Formula; Case; Theory; Remark; Result
the aqueous cleavage of the Mo-N bond of MoO2(OH)-NHMoO2OH (a cluster model of the oxidised surface of a nitride of Mo) by H2O2 (keeping its O-O bond); 3 further explicit waters, etchant at 1 mol/L, a path on which the metal first binds the new group; ωB97M-V/C-PCM//B3LYP-D4; "this method missed its lab check; the change with temperature is unreliable; the metal has fewer neighbors than in many solids, so may react far more easily than its film; the metal may hold too few waters; ωB97M-V's barriers on metals are below measured ones; forms with a further bridge, which can be much lower, were left out"; log10 of the per-bond transition state theory rate in s⁻¹ at 80 °C in 1 M etchant 7.6
the aqueous cleavage of the Si-N bond of SiH(OH)2-NHSiH3 (a cluster model of silicon nitride) by HO2⁻ (keeping its O-O bond); 3 further explicit waters, etchant at 1 mol/L, associative path; ωB97M-V/C-PCM//B3LYP-D4; "this method missed its lab check; the change with temperature is unreliable; ωB97M-V's Si-N barriers are far below those from measured etch rates"; log10 of the per-bond transition state theory rate in s⁻¹ at 80 °C in 1 M etchant 6.8
aqueous cleavage of the Si-O bond of Si(OH)3-OAl(OH)3⁻ (a cluster model of a silicate of Al) by HF with H3O⁺; with 3 extra water molecules treated explicitly, 1 mol L⁻¹ preassembled etchant, via an associative pathway; ωB97M-V/C-PCM//B3LYP-D4; "this method missed its lab check; the change with temperature is unreliable; the metal has fewer neighbors than in many solids, so may react far more easily than its film; the metal may hold too few waters; forms with a further bridge, which can be much lower, were left out"; log10 k (Eyring, per bond, k in s⁻¹, 80 °C, 1 M preassociated etchant) 4.2
Si–N scission reaction between F⁻ and a water-solvated silicon nitride cluster (SiF3-N(SiH3)2); +1 explicit H2O, [etchant] = 1 M, associative route; ωB97M-V/C-PCM//B3LYP-D4; "this method missed its lab check; the change with temperature is unreliable; with so few waters the barrier may be far off; ωB97M-V's Si-N barriers are far below those from measured etch rates"; log10 of the per-bond transition state theory rate in s⁻¹ at 80 °C in 1 M etchant 2.1
H3PO4-induced Zr–O bond scission in ZrF3-OSi(OH)3 (a cluster representing zirconium silicate) in water; 3 added explicit waters, c(etchant) = 1 mol/L, via initial addition of the new group to the metal; r²SCAN-D4/SMD//B3LYP-D4; "this method missed its lab check; the change with temperature is unreliable; the metal has fewer neighbors than in many solids, so may react far more easily than its film; the metal may hold too few waters; ωB97M-V's barriers on metals are below measured ones; forms with a further bridge, which can be much lower, were left out"; "log10 of the per-bond transition state theory rate in s⁻¹ at 80 °C in 1 M etchant 8.3; log10 of the per-bond transition state theory rate in s⁻¹ at 160 °C in 1 M etchant 9.2"
Sc–N bond cleavage in Sc(OH)F(H2O)-NHSc(OH)2(H2O) (a cluster model of ScN) by HF in aqueous solution; 3 added explicit waters, c(etchant) = 1 mol/L, via initial addition of the new group to the metal; ωB97M-V/C-PCM//B3LYP-D4; "this method missed its lab check; the change with temperature is unreliable; the metal has fewer neighbors than in many solids, so may react far more easily than its film; the metal may hold too few waters; ωB97M-V's barriers on metals are below measured ones; forms with a further bridge, which can be much lower, were left out"; log10 of the per-bond transition state theory rate in s⁻¹ at 80 °C in 1 M etchant 7.3
reaction in which H2O2 in water oxidizes the germanium–silicon bond of the SiGe model cluster Ge(SiH3)(OH)2-SiH3; 1 explicit waters beyond the reactants, c(etchant) = 1 mol/L, multistep oxidation; ωB97M-V/C-PCM//B3LYP-D4; "this method missed its lab check; ωB97M-V's barriers for Ge and SiGe are far above those from measured etch rates"; log10 of the per-bond transition state theory rate in s⁻¹ at 25 °C in 1 M etchant -3.0
oxidation of the Ge–H bond in the Ge cluster model GeH2(GeH3)-H by H2SO5 in aqueous solution; one-step oxidation mechanism, with 3 additional explicit waters, etchant as a preformed complex at 1 M; r²SCAN-D4/SMD//B3LYP-D4; "this method missed its lab check; the change with temperature is unreliable; B3LYP-D4 and ωB97M-V disagree, so the saddle may be misplaced; ωB97M-V's barriers for Ge and SiGe are far above those from measured etch rates"; "log10 k (Eyring, per bond, k in s⁻¹, 80 °C, 1 M preassociated etchant) 2.5; log10 k (Eyring, per bond, k in s⁻¹, 130 °C, 1 M preassociated etchant) 2.8"